Within r2SCAN meta-GGA, an O atom (bonded to 1 In and 3 Zn; 2.90 Å from the defect) at interstitial H (charge -1; as H on metal; nearest metals Zn at 1.7 Å, In at 1.9 Å, Zn at 2.6 Å, Ga at 2.8 Å and Ga at 3.0 Å) in a-InGaZnO4 (cooling rate 270 K/ps) (remark: not checked against measurements; a learned potential made the glass; usually not the lowest form at this charge; without the cell's charged background, about 0.2 eV higher per unit of positive charge; with the core hole its sign may differ) is found to have an initial-state O 1s binding-energy shift (relative to its element's mean in the defect-free film) of -0.47 eV and an initial-state O 1s binding-energy shift (relative to the same atom without the defect) of -0.42 eV.